Calculated properties

When Ir at the Hf position in polar orthorhombic hafnium dioxide [Pca21] is calculated with HSE (remark: spin-orbit coupling matters here, and is left out; less sure for a partly filled d or f shell; a charge may not be stable; the carriers may be the host's own; the host's gap may be too narrow), the transition level above valence band (+3/+2) is 0.11 eV and the transition level below conduction band (+3/+2) is 5.96 eV. We ran r2SCAN+rVV10 on r2SCAN geometries on an added Cu atom in a-ZrSiO4 (mean over cells' lowest sites) (remark: not checked against measurements; a learned potential made the glass) and found that its transition level above valence band (+2/+1) is 1.50 eV. When an interstitial B atom in rhombohedral molybdenum(IV) sulfide is calculated with r2SCAN+rVV10 with HSE06 band edges (remark: a lower state may be missing; a charge may not be stable), the transition level above valence band (+2/+1) is 0.00 eV, the transition level below conduction band (+2/+1) is 1.43 eV, the transition level above valence band (+1/0) is 0.70 eV, the transition level below conduction band (+1/0) is 0.73 eV, the transition level above valence band (0/-1) is 0.71 eV and the transition level below conduction band (0/-1) is 0.72 eV. When Hf at the Mg position in MgO (magnesium monoxide) (in its lowest form at each charge) is calculated with DD-r2SCAN (remark: not checked against measurements), the transition level above valence band (+1/0) is 7.55 eV, the pressure coefficient of the transition level's height above the valence band (+1/0) is 6 meV/GPa and the pressure coefficient of the transition level's depth below the conduction band (+1/0) is 59 meV/GPa. We ran HSE on Al at the Si position in sinoite (disilicon dinitride oxide) (in its lowest form at each charge) (remark: not checked against measurements) and found that its transition level above valence band (0/-1) is 0.76 eV, its pressure coefficient of the transition level's height above the valence band (0/-1) is 12 meV/GPa and its pressure coefficient of the transition level's depth below the conduction band (0/-1) is 46 meV/GPa. We ran HSEsol on interstitial O next to interstitial O in bixbyite In2O3 [Ia-3] (in its lowest form at each charge) (remark: not checked against measurements) and found that its transition level above valence band (+1/0) is 1.06 eV, its pressure coefficient of the transition level's height above the valence band (+1/0) is -9 meV/GPa and its pressure coefficient of the transition level's depth below the conduction band (+1/0) is 43 meV/GPa. We ran HSE on B at the Ga position in ZnInGaO4 (IGZO) [R3m] (remark: the carriers may be the host's own; a charge may not be stable; the host's gap may be too narrow) and found that its transition level above valence band (+2/+1) is 0.69 eV and its transition level below conduction band (+2/+1) is 2.35 eV. We ran HSE on an interstitial Co atom in 4H-carborundum (net spin 1 μB at charge 0 and 0 μB at charge -1) (remark: one charge is never the lowest (negative U)) and found that its transition level above valence band (0/-1) is 2.04 eV and its transition level below conduction band (0/-1) is 1.10 eV.